With r2SCAN on HSE06 geometries, we obtain for the oxygen–oxygen complex (O<sub>N</sub>–O<sub>N</sub>) in h-boron nitride (space group P6<sub>3</sub>/mmc) (at the measured lattice, charge -1, spin 1/2, about C1 symmetry, nucleus: B with 3 N at 1.44 to 1.45 Å, 2.3 Å from the atom with the most spin) (remark: in a test radical the isotropic part was over 25% off the all-electron value) an isotropic component of the boron-11 hyperfine interaction of 8.66 MHz and a ¹¹B anisotropic hyperfine constant b (A∥ = a + 2b) of 1.52 MHz.